Calculated properties

When a NiAl bicrystal (CsCl structure type) with Al atoms replaced by Co at its Σ9 (221)[1-10] symmetric tilt boundary (4.06 solute atoms per nm²) is calculated with LDA + Landauer transport (remark: the same calculation in r2SCAN missed its lab check on pure metals' clean boundaries; a lower structure may exist; the functionals differ widely on the added resistance; what a magnetic solute adds depends strongly on the functional; may not be converged), the specific resistance of one spin channel alone (spin up) is 2.22 fΩ m² and the specific resistance of one spin channel alone (spin down) is 2.15 fΩ m².